First-principles data

DFT-r2SCAN predicts that the O atom (of those within 4 Å) whose 1s level changes most at an O vacancy holding one H (charge -1; with two electrons trapped on metals) in amorphous InGaZnO_x (In/Ga/Zn molar ratio 1/4/1) (remark: such values missed their lab check; a learned potential made the glass; some sites may ionize in a larger cell; some sites include a lasting rearrangement of the glass; most sites are probably less stable than at charge +1) has an average absolute ¹⁷O quadrupole coupling constant C_Q for 26 sites of 4.50 MHz, a lowest absolute value of C_Q(¹⁷O) across 26 sites of 1.82 MHz, a max abs(C_Q) of ¹⁷O over 26 sites of 7.50 MHz, a 1σ dispersion in the magnitude of C_Q (e²qQ/h) for ¹⁷O over 26 sites of 1.45 MHz, an unsigned ¹⁷O QCC (C_Q), avg. of the 5 O(2 Ga, 1 Zn) sites of 4.97 MHz and a ¹⁷O NQCC magnitude abs(C_Q), averaged over the 4 sites where it is bonded to 3 Ga of 5.54 MHz.
HSE06 on r2SCAN geometries gives a hydroxyl's O at an O vacancy holding two H (charge +2) in amorphous InGaZnO_x (In/Ga/Zn molar ratio 5/1/3) (remark: such values missed their lab check; a learned potential made the glass; some sites include a lasting rearrangement of the glass) an average absolute ¹⁷O quadrupole coupling constant C_Q for 6 sites of 4.69 MHz, a lowest absolute value of C_Q(¹⁷O) across 6 sites of 3.10 MHz, a max abs(C_Q) of ¹⁷O over 6 sites of 5.93 MHz, a 1σ dispersion in the magnitude of C_Q (e²qQ/h) for ¹⁷O over 6 sites of 0.95 MHz, a ¹⁷O NQCC magnitude abs(C_Q), averaged over the 3 sites where it is bonded to 3 In of 4.56 MHz and an unsigned ¹⁷O QCC (C_Q), avg. of the 3 O(1 In, 2 Zn) sites of 4.82 MHz.